[r²SCAN+rVV10] bare NiSi(010), in the setting Pnma, whose b is the shortest axis, C atom (bonded to 3 H and N; one of 4 alike) of intact adsorbed Zr(NEtMe)4, coverage 0.44 per nm² (remark: the thin slab distorts; the surface is metastable, as it has a lower form; partly dissociated, with a bond stretched by over 18%): carbon–hydrogen bond length = 1.09 Å, carbon–nitrogen bond length = 1.47 Å, height relative to the topmost heavy atom of the surface before adsorption = 2.3 Å
[r²SCAN+rVV10] bare Pt(111) surface, C atom (in CH3; bonded to 3 H, and to Pt of the surface) of the adsorbed product of the step GaMe3 → GaMe2* + Me*, at a coverage of 0.94/nm² (remark: the program warned about the relaxation's electronic state; the product may have lower forms): carbon–hydrogen bond length = 1.09 Å, C(adsorbate)-Pt(surface) bond distance = 2.05 Å, height relative to the topmost heavy atom of the surface before adsorption = 2.3 Å
[r²SCAN+rVV10] adsorbate-free cubic-phase TaN(100) with structural distortion, C atom (bonded to 3 H and C; one of 3 alike) of intact adsorbed dicobalt hexacarbonyl tert-butylacetylene, at a coverage of 0.65/nm² (remark: the thin slab distorts; the surface is metastable, as it has a lower form; a lower magnetic state wasn't used; partly dissociated, with a bond stretched by over 18%): carbon–hydrogen bond length = 1.09 Å, length of the C–C bond = 1.54 Å, height relative to the topmost heavy atom of the surface before adsorption = 5.8 Å
[r²SCAN+rVV10] GaN(10-10) surface with every topmost Ga capped by one NH2 and every topmost N by one H, C atom (in C2H6Ga; bonded to 3 H and Ga; one of 2 alike) of the adsorbed product of the step N-H* + GaMe3 → N-GaMe2* + CH4, at a coverage of 1.01/nm² (remark: the product may have lower forms): carbon–hydrogen bond length = 1.09 Å, carbon–gallium bond length = 1.99 Å, height relative to the topmost heavy atom of the surface before adsorption = 1.3 Å
[r²SCAN+rVV10] non-crystalline SiO2 carrying 4.1 OH per nm² of surface, C atom (bonded to 3 H and C; one of 4 alike) of intact adsorbed Hf(OEt)4, at a coverage of 0.34/nm² (remark: one small patch, and a learned potential made the glass; the surface is metastable, as it has a lower form; at best metastable, as a reacted form is lower): carbon–hydrogen bond length = 1.09 Å, length of the C–C bond = 1.51 Å, height relative to the topmost heavy atom of the surface before adsorption = 0.1 Å
[r²SCAN+rVV10] bare m-HfO2(001) surface, C atom (bonded to 3 H and Si; one of 3 alike) of intact adsorbed SiMe3Cl, at a coverage of 0.95/nm² (remark: the surface is metastable, as it has a lower form; at best metastable, as a reacted form is lower; a bond of the surface opens): carbon–hydrogen bond length = 1.09 Å, carbon–silicon bond length = 1.85 Å, height relative to the topmost heavy atom of the surface before adsorption = 3.3 Å
[r²SCAN+rVV10] bare Cu2O(111) surface, C atom (in C3H9Si; bonded to 3 H and Si; one of 2 alike) of reacted SiMe3Cl (split into C3H9Si (on Cu and O) and Cl (on Cu)), at a coverage of 0.81/nm² (remark: another termination may be more stable; the surface is metastable, as it has a lower form; includes a rearrangement of the slab; other products may be lower): carbon–hydrogen bond length = 1.09 Å, carbon–silicon bond length = 1.85 Å, height relative to the topmost heavy atom of the surface before adsorption = 2.2 Å
[r²SCAN+rVV10] β-Si3N4(0001) (6.0 NH2/nm², 6.0 NH/nm²), C atom (in a molecule with no bond to the surface; bonded to 3 H and O) of intact adsorbed Hf(MeCp)2Me(OMe), at a coverage of 0.67/nm²: carbon–hydrogen bond length = 1.10 Å, carbon–oxygen bond length = 1.39 Å, height relative to the topmost heavy atom of the surface before adsorption = 2.4 Å
[r²SCAN+rVV10] hydroxylated anatase TiO2(001), with 4.7 terminal OH per nm², C atom (in C7H18NSi, which has no bond to the surface; bonded to 2 H and 2 C; one of 2 alike) of reacted trimethyl(pyrrolidino)silane (turned into C7H18NSi (with H from the slab, with no bond to the surface)), coverage 0.78 per nm² (remark: the real surface's full reconstruction is left out; other products may be lower): carbon–hydrogen bond length = 1.09 Å, length of the shortest carbon–carbon bond = 1.52 Å, maximum C–C bond length = 1.53 Å, height relative to the topmost heavy atom of the surface before adsorption = 1.9 Å
[r²SCAN+rVV10] non-crystalline Al2O3 carrying 7.2 OH per nm² of surface, C atom (in C2H6Al; bonded to 3 H and Al; one of 2 alike) of the adsorbed product of the step O-H* + AlMe3 → O-AlMe2* + CH4, at a coverage of 0.90/nm² (remark: one small patch, and a learned potential made the glass; the surface is metastable, as it has a lower form; the product may have lower forms): carbon–hydrogen bond length = 1.10 Å, carbon–aluminum bond length = 1.96 Å, height relative to the topmost heavy atom of the surface before adsorption = -0.1 Å
[r²SCAN+rVV10] bare Mo(110), C atom (bonded to H and C, and to 3 Mo of the surface; one of 2 alike) of intact adsorbed C2H2, coverage 0.89 per nm²: carbon–hydrogen bond length = 1.10 Å, length of the C–C bond = 1.42 Å, shortest C(adsorbate)–Mo(surface) bond length = 2.15 Å, longest C–Mo(surf) bond length = 2.30 Å, height relative to the topmost heavy atom of the surface before adsorption = 1.6 Å
[r²SCAN+rVV10] bare InP(110), C atom (bonded to 3 H and C; one of 2 alike) of intact adsorbed iPrOH, coverage 0.68 per nm²: carbon–hydrogen bond length = 1.09 Å, length of the C–C bond = 1.51 Å, height relative to the topmost heavy atom of the surface before adsorption = 2.8 Å